{"formula": "hexagonal YSbTe4", "sg": "P-6m2", "case": "fixed BiSbTe4 cell", "xc": "PBE+D3(BJ)", "N(E) within ~0.2 eV of E_F [states/eV per atom]": 0.758}
{"formula": "tetragonal PdAu2Ag2Sb (palladium gold silver antimonide)", "sg": "P-4m2", "xc": "DFT-PBEsol", "N(E) within ~0.2 eV of E_F [states/eV per atom]": 0.413}
{"formula": "CSi2", "sg": "C2/m", "xc": "DFT (LDA)", "N(E) within ~0.2 eV of E_F [states/eV per atom]": 0.187}
{"formula": "rhombohedral Mn2Co4GeSb", "sg": "R-3m", "case": "-3% equibiaxial strain in (0001), other strain components zero", "xc": "DFT (LDA)", "remark": "doubtful", "N(E) within ~0.2 eV of E_F [states/eV per atom]": 0.816, "electron spin polarization in an energy window around E_F [%]": -31.12}
{"formula": "orthorhombic TaW intermetallic", "sg": "Cmmm", "case": "-4.5% strain along [010], no Poisson relaxation", "xc": "DFT-PBEsol", "N(E) within ~0.2 eV of E_F [states/eV per atom]": 0.652, "⟨v_F⟩ [10⁵ m/s]": 7.155, "strain energy [meV atom⁻¹]": 42.53, "uniaxial normal stress (compression negative) [GPa]": -19.53}
{"formula": "NiAs-type TiTe", "sg": "P63/mmc", "xc": "rVV10", "N(E) within ~0.2 eV of E_F [states/eV per atom]": 0.685, "⟨v_F⟩ [10⁵ m/s]": 2.375}
{"formula": "rhombohedral ZrWC2 (zirconium tungsten carbide)", "sg": "R-3m", "xc": "SCAN", "N(E) within ~0.2 eV of E_F [states/eV per atom]": 0.265, "⟨v_F⟩ [10⁵ m/s]": 6.250}
{"formula": "trigonal MgCu2SiO4", "sg": "P-3m1", "case": "external pressure of 2 GPa", "xc": "DFT-PBE", "remark": "doubtful", "N(E) within ~0.2 eV of E_F [states/eV per atom]": 0.337}
{"formula": "alpha-YAl3", "case": "-1.2% equibiaxial strain in (0001)", "xc": "DFT (LDA)", "N(E) within ~0.2 eV of E_F [states/eV per atom]": 0.395, "average in-plane stress (tensile positive) [GPa]": -2.015}
{"formula": "δ-WN", "case": "external pressure of 10 GPa", "xc": "DFT-PBE", "N(E) within ~0.2 eV of E_F [states/eV per atom]": 0.500, "⟨v_F⟩ [10⁵ m/s]": 7.244}
{"formula": "HfMoTiN3", "sg": "Imm2", "xc": "DFT-PBE", "N(E) within ~0.2 eV of E_F [states/eV per atom]": 0.401}
{"formula": "orthorhombic PdNi6 intermetallic", "sg": "Immm", "xc": "revPBE", "N(E) within ~0.2 eV of E_F [states/eV per atom]": 1.591, "electron spin polarization in an energy window around E_F [%]": -80.80, "max. atomic spin moment m_s [μB]": 0.692}
{"formula": "NbCd3", "sg": "Pm-3m", "xc": "DFT-PBE", "N(E) within ~0.2 eV of E_F [states/eV per atom]": 0.445, "⟨v_F⟩ [10⁵ m/s]": 4.587, "G_VRH [GPa]": 46.37, "E_Hill [GPa]": 119.3, "C11 [GPa]": 135.2, "C12 [GPa]": 71.68}
{"formula": "C40 VSi2", "sg": "P6422", "case": "-2.4% uniaxial strain along [11-20], other dimensions held", "xc": "DFT-PBE", "N(E) within ~0.2 eV of E_F [states/eV per atom]": 0.588, "strain energy [meV atom⁻¹]": 9.263, "uniaxial normal stress (compression negative) [GPa]": -9.905}
{"formula": "InGaPSb", "sg": "R3m", "case": "+0.75% uniaxial strain along [0001]", "xc": "DFT-PBEsol", "N(E) within ~0.2 eV of E_F [states/eV per atom]": 0.159, "⟨v_F⟩ [10⁵ m/s]": 3.904, "strain energy [meV atom⁻¹]": 0.402, "uniaxial normal stress (compression negative) [GPa]": 0.672}
{"formula": "rhombohedral BaNb3O6 (barium niobium oxide)", "sg": "R3m", "xc": "DFT-PBE", "N(E) within ~0.2 eV of E_F [states/eV per atom]": 0.337}